Computed values

We ran transition-state theory on rev-vdW-DF2//r2SCAN+rVV10 (no better than guessing on published processes) on the initial uptake of bis(cyclopentadienyl)dimethylhafnium with no inhibitor on bare W(110) vs. a-SiO2 (4.1 OH/nm²) (P_prec = 10 Pa) (remark: this method missed its lab check on sticking probabilities; first steps on ideal surfaces, not a film's selectivity; one patch of a glass that a learned potential made; the slab has a lower form; this approach missed its lab check on selectivity; uptake on W(110) may be too high) and found that its log10 of the uptake rate on W(110) over that on SiO2 (150 °C) is 0.0, its log10 of the uptake rate on W(110) over that on SiO2 (250 °C) is 0.1 and its log10 of the uptake rate on W(110) over that on SiO2 (350 °C) is 0.4.